According to HSE03, the (010) facet of CuCd2GaS4 (copper cadmium gallium sulfide) [Cm] (5.8 Å thick) has an electron affinity of 3.89 eV.
According to DFT-LDA, the (100) facet of Cd2Hg2ZnS5 (cadmium mercury zinc sulfide) [I-4m2] (8.1 Å thick) has a theoretical Eg^dir of 1.428 eV.
According to vdW-DF2, Zr6CO2 [P-31m] has a density of states within about 0.4 eV of the Fermi energy of 0.886 states/eV per atom.
According to r2SCAN meta-GGA, Au2Cu3Al2 intermetallic [C2/m] has a cell length a of 8.902 Å, a b-axis lattice constant of 3.513 Å, a c of 6.339 Å, a D_calc of 10.75 g/cm^3, an average nearest-neighbor distance of 2.580 Å and an angle β between the conventional lattice vectors a and c of 95.71 degrees.
According to GGA-PBEsol, substitutional phosphorus on the selenium site (PSe) (next to 1 Mn and 2 Pt) in a sheet of MnPt2Se6 (manganese platinum selenide) (1 in every 18 substituted) (remark: doubtful: the moment doesn't fit the electron count, so bands are partly filled on this k-mesh) has a M_tot per cell of 8.5 μ_B and a highest spin moment of any atom of 2.987 μ_B.
At the HISS level, FeNiAl2 [P4/mmm] shows a density of states within about 0.4 eV of the Fermi energy of 0.226 states/eV per atom.
At the SCAN+rVV10 level, a neutral nitrogen monovacancy (VN) in Mg6In2N (magnesium indium nitride) [P4/mmm] (pure-element reservoirs, 36-atom supercell) (remark: doubtful: it includes the strain energy of another functional's geometry) shows a formation energy of 2.10 eV.
At the optB88-vdW level, a neutral Zr vacancy (site 2 of 2) in Zr2TiRuN4 [P21/m] (32-atom cell, from the pure elements) (remark: doubtful: it includes the strain energy of another functional's geometry) shows a formation energy of 3.55 eV.
According to GGA-PBEsol, L12 TiPt3 (311) [Pm-3m] (7.1 Å thick) has a surface energy of 2.52 J/m2.
According to r2SCAN meta-GGA, a neutral tin monovacancy (VSn) in AuCu4Sn intermetallic [F-43m] (pure-element reservoirs, 24-atom supercell) (remark: doubtful) has a formation energy of 1.08 eV.
According to BEEF-vdW, the (110) surface of Fe4ZnGa [C2/m] (7.0 Å film) has a workfunction of 4.72 eV.
According to DFT-LDA, Pd5Ag2Au [Cmmm] has a density of states within about 0.4 eV of the Fermi energy of 0.864 states/eV per atom and a ΔE_mix vs. Cmmm Pd5Ag3 and Cmmm Pd5Au3 of -2.534 meV/atom.
At the r2SCAN meta-GGA level, a neutral aluminum-on-nickel antisite defect (AlNi) in CoNi2CuAl4 intermetallic [R-3m] (32-atom simulation cell) (remark: doubtful: the result may have an error that comes from the set-up or the analysis) shows a mean outward relaxation of the nearest neighbours around the defect of 0.034 Å.
At the HSE06 hybrid DFT level, substitutional silicon on the aluminum site (SiAl) in Rb2LiAlF6 (rubidium lithium aluminum fluoride) [P-3m1] (1 in every 6 substituted) shows a theoretical maximum bandgap in the neighbourhood of the Fermi energy of 8.816 eV and a theoretical electronic gap between occupied and empty levels of 0.000 eV.
At the AM05 level, a neutral platinum monovacancy (VPt) (next to 5 Al and 3 Ni) in Pt2NiAl3 intermetallic [R3m] (24-atom simulation cell) shows a density of states within about 0.4 eV of the Fermi energy of 0.549 states/eV per atom.
At the GGA-PBEsol level, the (010) facet of TiTaO4 (titanium tantalum oxide) [P2_1/c] (9.4 Å thick) (remark: doubtful) shows an electron affinity of 4.42 eV.